Calculated properties

Q: What does r2SCAN+rVV10 give for wurtzite GaN with Be on 2.08% of the cation sites and O on 2.08% of the anion sites (stress-free, one quasi-random Ga47BeN47O cell, lowest unconstrained path found for polarization reversal in 48 formula units)?
A: The volume per cation site at the transition state is 23.03 Å³, the transition-state c/a ratio is 1.645 and the computed energy gap (at the transition state) is 2.24 eV.

Task: estimate the r2SCAN+rVV10 result for layered hexagonal Al0.67Sc0.33N alloyed with Ga (33.3% of the cation sublattice), flat layers imposed (no applied stress, one SQS realization with cell contents Sc16Al16Ga16N48).
Answer: volume per cation 22.60 Å³ and c/a ratio 1.281

Task: estimate the r2SCAN+rVV10 result for antipolar orthorhombic (Pbca) Hf0.5Zr0.5O2 doped with 6.25 cat.% Al, charge-compensated by oxygen vacancies on 1.56% of the O sites (+3% biaxial strain relative to the polar phase's (111) plane, lowest-energy orientation for this phase, one Hf15Zr15Al2O63 SQS cell).
Answer: volume per cation 34.06 Å³ and average in-plane stress (positive = tensile, negative = compressive) 9.7 GPa

Q: What does r2SCAN+rVV10 give for Ti-doped polar orthorhombic ZrO2 (Pca2₁) with Ti on 6.25% of cation sites ((001) film, equibiaxial strain +2%, one SQS realization, cell contents Zr30Ti2O64)?
A: The volume per cation is 34.64 Å³, the mean displacement of the anions along the polar axis from the cubic fluorite positions is 0.238 Å and the average in-plane stress (positive = tensile, negative = compressive) is 6.9 GPa.